When H transfer to the surface (SiH3Cl* → SiH2Cl* + H*) on the Si-terminated Mo3Si(110) slab with a preadsorbed F layer of 17.7 atoms nm⁻² (1.35 nm² cell) is calculated with optB88-vdW//rev-vdW-DF2 (remark: the same calculation in rev-vdW-DF2 missed its lab check on clean surfaces' barriers; the surface itself rearranges; the layer rearranges into a higher form than its reference, and a lower one may exist; it binds differently on the clean surface), the energy of the transition state less that on the clean surface, both relative to the gas is 3.81 eV. We ran optB88-vdW//rev-vdW-DF2 on the elementary step RhO(acac)* → O* + Rh(acac)* over Rh(100) (acac: acetylacetonate) (remark: this method puts whole depositions too far uphill) and found that its reaction energy (each species adsorbed separately) is 0.14 eV.